- IrSc<sub>0.5</sub>Al<sub>0.5</sub> [#221], configurationally random alloy: DFT-r2SCAN energy of mixing 15.1 meV atom⁻¹, alloy interaction parameter 0.121 eV per shared site, volumetric mass density 12.68 g cm⁻³, excess volume over the linear Vegard interpolation between end members 0.0 %
- Cd<sub>3</sub>HgTe<sub>4</sub> [#215], native Cd interstitial, under the most favorable growth conditions for the defect: r²SCAN+rVV10 with HSE06 band edges defect formation energy at the valence band maximum (q = +2) 0.00 eV, defect formation energy at the valence band maximum (q = +1) 1.10 eV, defect formation energy at the valence band maximum (q = 0) 2.21 eV
- Zr<sub>4.5</sub>Y<sub>1.5</sub>FeSb<sub>2</sub> [#189], configurationally random alloy: r²SCAN+rVV10 (remark: The cell didn't keep the structure that is given, since the atoms of one kind of site moved 0.14 Å together, so its values are those of a distorted form) mean absolute spin magnetic moment within Zr atomic spheres 0.08 μ_B, mean absolute spin magnetic moment within Fe atomic spheres 2.11 μ_B
- GdVO4 [I41/a], (001) surface, ending in 2 O over GdV: DFT-r2SCAN local magnetic moment of the topmost Gd atoms 6.86 μ_B
- TaInSr<sub>2</sub>O<sub>6</sub> [#14], Ni replacing Ta: r²SCAN with HSE06 band edges no-phonon line energy for hole trapping by the defect in charge state -3 3.04 eV, lattice reorganization energy λ (h⁺ capture, initial q = -3) 0.97 eV, average phonon energy for hole capture in charge state -3 61 meV, lower-bound estimate of the Huang–Rhys parameter S for hole trapping in charge state -3 16.0, classical NMP hole-capture barrier (initial charge state -3) 1.11 eV, photoluminescence peak energy for radiative recombination of a valence-band hole with the defect in charge state -3 2.07 eV
- Fe2Co2Ge [R-3m], (0001) surface, ending in half a plane of Ge over Co: DFT-r2SCAN directionally averaged tensile surface stress 1.5 N/m
- AlMg<sub>2</sub>AgSe<sub>4</sub> [#121], Sc replacing Mg: r²SCAN+rVV10 with HSE06 band edges (remark: further charges may be stable) FWHM at room temperature of the luminescence from hole capture by a centre of charge 0 0.30 eV
- Sn<sub>2</sub>ZnMgAs<sub>4</sub> [#82], (101) facet, top layer half a plane of As, then Mg, from the bulk band edges: DFT-HSE06 CBM depth below vacuum 3.72 eV